Simulation summary

DD-r²SCANH predicts that Rb$_3$TaS$_2$Se$_2$ (Fmm2, no. 42) has a calculated band gap of 4.29 eV. GGA-PBEsol gives neutral Sb on the Al site (Sb$_{\mathrm{Al}}$) (next to 4 Sb) in Ga$_2$Al$_4$AsSb$_5$ (C2, no. 5) (36-atom cell, from the pure elements) a defect formation energy of 1.69 eV. r²SCAN gives a Sn-for-Mg substitution (Sn$_{\mathrm{Mg}}$) in barium magnesium oxide (Ba$_3$MgO) (Pm$\bar{3}$m, no. 221) (1 in 8) a density of states within about 0.4 eV of the Fermi level of 0.813 states/eV per atom. r²SCAN gives the (11$\bar{2}$0) surface of tantalum zinc gallium carbide (Ta$_4$ZnGaC$_2$) (P$\bar{6}$m2, no. 187) (7.7 Å film) a density of states within about 0.2 eV of the Fermi level of 0.455 states/eV per atom. rMS-RPBEl predicts that a nanosheet of niobium molybdenum sulfide (NbMo$_3$S$_8$) has a work function of 5.82 eV. HSE gives Be$_2$Mg$_4$Te$_3$Se$_2$S (Cm, no. 8) a mean electron mass of 0.26 m_e. HISS gives the (100) surface of BaLaNO (Pca21) (7.4 Å film) a calculated band gap of 1.68 eV. rVV10 predicts that a nanosheet of ZrSn$_2$SSe$_5$ (Cm, no. 8) (1 layer) has a cleavage energy of 0.36 J/m2. rev-vdW-DF2 gives a nanosheet of ordered GeS$_{0.5}$Se$_{0.5}$ (Pmc2$_1$, no. 26) (1 layer) a cleavage energy of 0.50 J/m2. r²SCAN gives an Au-for-Mg substitution (Au$_{\mathrm{Mg}}$) in ilmenite-type magnesium titanium trioxide (1 in 8) a net spin moment of the cell of 1 μB and a largest spin moment on one atom of 0.496 μB. GGA-PBEsol gives a N-for-C substitution (N$_{\mathrm{C}}$) (next to 4 Ge) in Ge$_6$Si$_5$C$_3$ (Cm, no. 8) (1 in 6) a substitution energy of -0.50 eV. HSE12 predicts that the (001) surface of CaIn3Bi2 (C2/c) (17.9 Å film) (remark: doubtful: the cells may differ in a second way, such as a distortion that only some of them made, so their differences needn't come from the stated change) has a work function of 4.02 eV. r²SCAN gives an I-for-S substitution (I$_{\mathrm{S}}$) in a sheet of zirconium disulphide (1 in 24) a calculated widest gap near the Fermi level of 1.575 eV and a calculated gap between filled and empty levels of 0.000 eV. r²SCAN predicts that the Cs$_2$OsO$_2$Cl$_4$ (100) surface (I4/mmm, no. 139) (7.2 Å film) has a surface energy of 0.10 J/m2. HISS predicts that hafnium titanium vanadium oxide (HfTi$_2$VO$_8$) (Immm, no. 71) has a largest spin moment on one atom of 0.852 μB. HSE predicts that Zr substituting for Y in KYIn2Cl6 (R3) (1 in 4) (remark: doubtful: it includes the strain energy of another functional's geometry) has a substitution energy of 2.77 eV.